Computed values

Ba2PbS3 in P-3m1, ordered, space group P3m1, 33% unlike pairs by DFT-HSE06 -> energy relative to the P-3m1 ordering with 33% unlike pairs -0.008 meV/atom
LaCo12B6 in R-3m by DFT-HSE06 -> calculated energy gap 0.00 eV
Ge5Si4C in Imm2, external pressure of 2.5 GPa by GFN1-xTB (tight binding) -> N(E) within ~0.2 eV of EF 0.082 states/eV per atom
TiAlCu3 in R-3m, ordered, space group R-3m, 57% unlike pairs by EAM (force field) -> highest zone-center phonon frequency of the computed cell 292.6 cm^-1
Be2Cd3Se2Te3 in R3m by DFT-r2SCAN -> me* 0.15 m_0
YHf4Co5 in P4/mmm by DFT-PBEsol -> ΔEf -0.37 eV/atom
ZnHgSSe in P3m1, -1.5% biaxial strain parallel to (10-10) by rVV10+U -> atomic volume 24.8 Å³/atom
Hf4NbMoN6 in Amm2 by DFT-HSE06 -> N(E) within ~0.4 eV of EF 0.201 states/eV per atom
PtP in R-3m by rev-vdW-DF2 -> atomic volume 16.6 Å³/atom
Al4As3N in Pm-3m by DFT-r2SCAN -> atomic volume 15.9 Å³/atom
Ca2BiInS5 in Cmc21, at 6 GPa by PBE0-1/3 -> calculated energy gap 3.52 eV
V2Ti4C3N3 in P3m1 by r2SCAN+rVV10 -> atomic volume 9.7 Å³/atom